First-principles data

Cs2AgScCl6 (Fm-3m, No. 225); HSE06+BSE; ground-state direct-exciton binding energy 1.060 eV; energy of the lowest optically active exciton 3.924 eV; index of refraction at 589 nm (excitons included) 1.904
SrF2 (Pnma); HSE06+BSE; ground-state direct-exciton binding energy 1.300 eV; energy of the lowest optically active exciton 8.110 eV; index of refraction at 589 nm (excitons included) 1.584 [lab value: refractive index 1.482 (at 589 nm, cation coordination 9, mean if anisotropic)]
SrPbSn2O6 (R3, No. 146), under uniaxial strain of +0.8% in the [0001] direction; HSE06+BSE; ground-state direct-exciton binding energy 0.475 eV; energy of the lowest optically active exciton 3.434 eV; index of refraction at 589 nm (excitons included) 2.226
YVO4 (yttrium vanadate) (Cmcm, No. 63); HSE06+BSE; ground-state direct-exciton binding energy 1.729 eV; energy of the lowest optically active exciton 3.308 eV; index of refraction at 589 nm (excitons included) 1.985 [lab value: YVO4 (tetragonal, I41/amd): refractive index 2.1 (single crystal, average index)]
H4MgCdO4 (P1, No. 1); HSE06+BSE; ground-state direct-exciton binding energy 0.757 eV; energy of the lowest optically active exciton 3.941 eV; index of refraction at 589 nm (excitons included) 1.734
MgSnP2O8 (C2/m, No. 12), -1% equibiaxial strain in (100); HSE06+BSE; ground-state direct-exciton binding energy 0.676 eV; index of refraction at 589 nm (excitons included) 1.770
NaLi2SeCl (I4mm); HSE06+BSE; ground-state direct-exciton binding energy 0.709 eV; energy of the lowest optically active exciton 2.960 eV; index of refraction at 589 nm (excitons included) 2.037
RbCdPO4 (I-4); G0W0+BSE; ground-state direct-exciton binding energy 1.254 eV; energy of the lowest optically active exciton 5.281 eV; index of refraction at 589 nm (excitons included) 1.558
BaTiTa2O8 (C2/m, No. 12); HSE06+BSE; ground-state direct-exciton binding energy 1.087 eV; energy of the lowest optically active exciton 3.910 eV; index of refraction at 589 nm (excitons included) 2.026
Rb2AsOF5 (I4mm, No. 107), +1% biaxial (110) strain at constant perpendicular cell length; HSE06+BSE; ground-state direct-exciton binding energy 2.962 eV
Cs2SrI3Cl (Immm, No. 71); HSE06+BSE; ground-state direct-exciton binding energy 0.922 eV; energy of the lowest optically active exciton 4.013 eV; index of refraction at 589 nm (excitons included) 1.902
CdBiSbF8 (Cm, No. 8); HSE06+BSE; ground-state direct-exciton binding energy 1.136 eV; energy of the lowest optically active exciton 4.689 eV; index of refraction at 589 nm (excitons included) 1.843
BaHfAs2O8 (C2/m, No. 12); G0W0+BSE; ground-state direct-exciton binding energy 1.388 eV; energy of the lowest optically active exciton 5.650 eV; index of refraction at 589 nm (excitons included) 1.754
RbAgSc2S4 (P-6m2); HSE06+BSE; ground-state direct-exciton binding energy 0.379 eV; index of refraction at 589 nm (excitons included) 2.828
KAg2AsCl6 (R-3, No. 148); HSE06+BSE; ground-state direct-exciton binding energy 1.056 eV; energy of the lowest optically active exciton 3.265 eV; index of refraction at 589 nm (excitons included) 2.100
BeH2 (beryllium dihydride) (I-42d, No. 122), uniaxial [100] strain of -3.6%, laterally clamped; G0W0+BSE; ground-state direct-exciton binding energy 0.844 eV; energy of the lowest optically active exciton 7.931 eV; index of refraction at 589 nm (excitons included) 1.815 [lab value: unstrained BeH2 (phase not stated): refractive index 1.648 (at 589 nm)]
NaCdAsO4 (I-4); HSE06+BSE; ground-state direct-exciton binding energy 0.929 eV; energy of the lowest optically active exciton 3.547 eV; index of refraction at 589 nm (excitons included) 1.792
Na2TlNbO4 (I-42m, No. 121); HSE06+BSE; ground-state direct-exciton binding energy 0.571 eV; energy of the lowest optically active exciton 4.123 eV; index of refraction at 589 nm (excitons included) 2.184
carobbiite (potassium fluoride), +1.6% biaxial (111) strain at constant perpendicular cell length; HSE06+BSE; ground-state direct-exciton binding energy 1.726 eV; energy of the lowest optically active exciton 6.172 eV; index of refraction at 589 nm (excitons included) 1.475 [lab value: unstrained KF (Fm-3m): exciton binding energy 0.9 eV (tightly bound (Frenkel) exciton), refractive index 1.363 (at 589 nm)]
ilmenite-type sodium niobium oxide; HSE06+BSE; ground-state direct-exciton binding energy 1.266 eV; energy of the lowest optically active exciton 4.529 eV; index of refraction at 589 nm (excitons included) 2.123
B2Cl3I3 (Pm); G0W0+BSE; ground-state direct-exciton binding energy 2.605 eV; energy of the lowest optically active exciton 4.697 eV; index of refraction at 589 nm (excitons included) 1.684
CsK2PO4 (I-42m, No. 121), P = 5 GPa; HSE06+BSE; ground-state direct-exciton binding energy 1.018 eV; index of refraction at 589 nm (excitons included) 1.688
Ba2HgO2Br2 (C2/m, No. 12), under uniaxial strain of +2.4% in the [001] direction; HSE06+BSE; ground-state direct-exciton binding energy 1.351 eV; energy of the lowest optically active exciton 4.529 eV; index of refraction at 589 nm (excitons included) 2.079
Rb2HfBr6 (Fm-3m, No. 225); HSE06+BSE; ground-state direct-exciton binding energy 1.474 eV; energy of the lowest optically active exciton 3.416 eV; index of refraction at 589 nm (excitons included) 2.030